Calculated properties

The Vac(Ca)^0 defect (20-fold site) in Ca3PtZn8 [R-3m] (48-atom cell) was studied in r²SCAN+SOC, where its near-Fermi-level density of states (DOS, window half-width ≈ 0.4 eV) equals 0.418 states/eV per atom.